{"compound": "KHf2TiN4", "space_group": "R3m", "method": "DFT (r2SCAN)", "density [g/cm³]": 8.24, "energy above competing phases [meV/atom]": 117, "cohesive energy [eV/atom]": 6.25, "states at Fermi level [per eV per atom]": 0.27}
{"compound": "tetragonal Ta3Sr2Fr2O10", "space_group": "No. 139", "method": "r2SCAN+rVV10", "density [g/cm³]": 8.33, "energy above competing phases [meV/atom]": 3, "states at Fermi level [per eV per atom]": 0.15}
{"compound": "orthorhombic Ga2Be11Pd13", "space_group": "No. 71", "method": "DFT (r2SCAN)", "density [g/cm³]": 8.81, "energy above competing phases [meV/atom]": 30, "cohesive energy [eV/atom]": 4.43, "states at Fermi level [per eV per atom]": 0.27}
{"compound": "orthorhombic LaI2Cl", "space_group": "No. 63", "method": "r2SCAN+rVV10", "density [g/cm³]": 4.89, "energy above competing phases [meV/atom]": 29, "cohesive energy [eV/atom]": 4.23}
{"compound": "cubic NbSc3O", "space_group": "No. 221", "method": "DFT (r2SCAN)", "density [g/cm³]": 4.66, "energy above competing phases [meV/atom]": 127, "cohesive energy [eV/atom]": 5.43, "states at Fermi level [per eV per atom]": 0.88}
{"compound": "triclinic NbCuO3", "space_group": "No. 2", "method": "r2SCAN+U", "density [g/cm³]": 5.02, "energy above competing phases [meV/atom]": 19}
{"compound": "tetragonal holmium oxychloride (HoOCl)", "space_group": "No. 129", "method": "r2SCAN+rVV10", "density [g/cm³]": 7.37, "energy above competing phases [meV/atom]": -115}
{"compound": "tetragonal Be5O4Te", "space_group": "No. 113", "method": "DFT (r2SCAN)", "density [g/cm³]": 3.74, "cohesive energy [eV/atom]": 5.55}
{"compound": "monoclinic ZrHfInLiS6", "space_group": "No. 15", "method": "r2SCAN+rVV10", "density [g/cm³]": 4.52, "cohesive energy [eV/atom]": 5.03}
{"compound": "hexagonal Mg34ThB70", "space_group": "No. 175", "method": "DFT (PBEsol)", "density [g/cm³]": 2.98, "energy above competing phases [meV/atom]": 25, "states at Fermi level [per eV per atom]": 0.23}
{"compound": "triclinic Pb13Cu2Pd11Zr13", "space_group": "No. 1", "method": "DFT (r2SCAN)", "density [g/cm³]": 10.00, "energy above competing phases [meV/atom]": 26, "cohesive energy [eV/atom]": 4.74, "states at Fermi level [per eV per atom]": 0.21}
{"compound": "hexagonal Ni7Lu3B2", "space_group": "No. 194", "method": "DFT (r2SCAN)", "density [g/cm³]": 10.54, "energy above competing phases [meV/atom]": -29, "cohesive energy [eV/atom]": 5.37, "states at Fermi level [per eV per atom]": 0.45}
{"compound": "trigonal ZrSc2MgTe6", "space_group": "No. 162", "method": "r2SCAN+rVV10", "density [g/cm³]": 5.45, "energy above competing phases [meV/atom]": 23, "cohesive energy [eV/atom]": 4.35}
{"compound": "Cs2UO4", "space_group": "I4/mmm", "method": "DFT (r2SCAN)", "density [g/cm³]": 6.50, "energy above competing phases [meV/atom]": -98, "cohesive energy [eV/atom]": 5.44, "experimental value": "density 6.6 g/cm³ (tetragonal, 298 K)"}
{"compound": "Nb14C6NTe7Se7", "space_group": "P3", "method": "r2SCAN+rVV10", "density [g/cm³]": 7.27, "energy above competing phases [meV/atom]": 39, "cohesive energy [eV/atom]": 5.98, "states at Fermi level [per eV per atom]": 0.25}
{"compound": "cubic cadmium pyroniobate (Cd2Nb2O7)", "space_group": "No. 227", "method": "DFT (r2SCAN)", "density [g/cm³]": 6.19, "energy above competing phases [meV/atom]": 13, "cohesive energy [eV/atom]": 5.52, "experimental value": "density 6.2 g/cm³ (cubic)"}
{"compound": "Rb2ClF·2H2O", "space_group": "Pmm2", "method": "r2SCAN+rVV10", "density [g/cm³]": 2.55, "cohesive energy [eV/atom]": 3.54}
{"compound": "orthorhombic InZnY3CaSe8", "space_group": "No. 31", "method": "r2SCAN+rVV10", "density [g/cm³]": 4.72, "energy above competing phases [meV/atom]": 26, "cohesive energy [eV/atom]": 4.66}
{"compound": "rhombohedral NaBaBiB2O6", "space_group": "No. 148", "method": "r2SCAN+rVV10", "density [g/cm³]": 5.46, "cohesive energy [eV/atom]": 5.61}
{"compound": "orthorhombic AlFe3GeSi2", "space_group": "No. 51", "method": "DFT (r2SCAN)", "density [g/cm³]": 6.51, "energy above competing phases [meV/atom]": 59, "cohesive energy [eV/atom]": 4.59, "states at Fermi level [per eV per atom]": 0.30}
{"compound": "chrysoberyl-type beryllium chromite", "method": "r2SCAN+U", "density [g/cm³]": 4.63, "energy above competing phases [meV/atom]": -15, "experimental value": "density 4420 kg/m³"}
{"compound": "trigonal PtGe2Te2I2Cl2", "space_group": "No. 164", "method": "r2SCAN+D4", "density [g/cm³]": 5.72, "energy above competing phases [meV/atom]": 74}
{"compound": "X1 phase yttrium orthosilicate", "method": "DFT (r2SCAN)", "density [g/cm³]": 4.75, "energy above competing phases [meV/atom]": 12, "cohesive energy [eV/atom]": 7.02, "experimental value": "Y2SiO5 (C2/c): density 4.54 g/cm³"}
{"compound": "hexagonal IrRe3", "space_group": "No. 194", "method": "DFT (r2SCAN)", "density [g/cm³]": 21.49, "energy above competing phases [meV/atom]": -62, "cohesive energy [eV/atom]": 7.68, "states at Fermi level [per eV per atom]": 0.77}
{"compound": "hexagonal Ga4Zn3N6", "space_group": "No. 186", "method": "DFT (r2SCAN)", "density [g/cm³]": 6.22, "energy above competing phases [meV/atom]": 39, "cohesive energy [eV/atom]": 3.80}
{"compound": "monoclinic Mg3MnB8F32", "space_group": "No. 12", "method": "r2SCAN+rVV10", "density [g/cm³]": 2.79, "cohesive energy [eV/atom]": 5.24}
{"compound": "La3InHf5Se3S10", "space_group": "C2/m", "method": "DFT (r2SCAN)", "density [g/cm³]": 6.13, "energy above competing phases [meV/atom]": 13, "cohesive energy [eV/atom]": 5.69, "states at Fermi level [per eV per atom]": 0.26}
{"compound": "monoclinic GaHg7EuP15", "space_group": "No. 8", "method": "r2SCAN+rVV10", "density [g/cm³]": 6.75, "energy above competing phases [meV/atom]": 141, "cohesive energy [eV/atom]": 2.71, "states at Fermi level [per eV per atom]": 0.14}
{"compound": "tetragonal ReFeO5", "space_group": "No. 85", "method": "r2SCAN+U+rVV10", "density [g/cm³]": 6.10, "energy above competing phases [meV/atom]": 51}
{"compound": "YTeBr", "space_group": "Pnma", "method": "r2SCAN+rVV10", "density [g/cm³]": 5.21, "energy above competing phases [meV/atom]": 48, "cohesive energy [eV/atom]": 4.61}
{"compound": "cubic AlTiFe2", "space_group": "No. 225", "method": "DFT (r2SCAN)", "density [g/cm³]": 6.38, "energy above competing phases [meV/atom]": 43, "states at Fermi level [per eV per atom]": 0.78}
{"compound": "tetragonal Sn2TlSb", "space_group": "No. 122", "method": "DFT (r2SCAN)", "density [g/cm³]": 6.34, "energy above competing phases [meV/atom]": 132, "cohesive energy [eV/atom]": 2.68, "states at Fermi level [per eV per atom]": 0.09}